DFT results

## TiIrCoGe (I-4m2, tetragonal), (100) surface, slab thickness = 5.8 Å
HISS results
calculated bandgap: 0.00 eV

## Hf2Zr3TiFeSe2 (Cm, monoclinic)
HSEsol results
calculated bandgap: 0.00 eV

## MgPdGa, (10-10) thin film, thickness t ≈ 8 Å (ordered-cell indices), Y substitution at the outermost Ga sites
HISS results
calculated bandgap: 0.00 eV

## Sc2Rh6B (Fm-3m, cubic), (111) surface, slab thickness = 9.1 Å
HSEsol results
calculated bandgap: 0.00 eV

## Ca3In3Sn2 (Cmcm, orthorhombic), (010) surface, slab thickness = 11.6 Å
DFT-r2SCAN results
calculated bandgap: 0.00 eV

## TiSnPtSe6 (P312, trigonal), freestanding sheet, 4 ML
DFT-HSE06 results
calculated bandgap: 1.01 eV

## TiPtSe4 (C2/m, monoclinic)
HSE12 results
calculated bandgap: 1.02 eV

## Mg2CdZnS4 (Cm), (010) surface, 9.9 Å film
DFT (LDA) results
calculated bandgap: 2.42 eV

## WSTe (R3m, rhombohedral), freestanding sheet, 1 layer thick
evGW0@r²SCAN results
calculated bandgap: 2.31 eV

## In4GaP4Sb (Imm2, orthorhombic), (100) surface, slab thickness = 8.4 Å
DFT-HSE06 results
calculated bandgap: 1.23 eV

## Lu2Te3 (Fddd, orthorhombic), (001) surface, slab thickness = 6.3 Å
DFT-HSE06 results
calculated bandgap: 1.88 eV

## AsSe2 (C2/m), sheet, 2 layers
r²SCAN+D3(BJ) results
calculated bandgap: 0.92 eV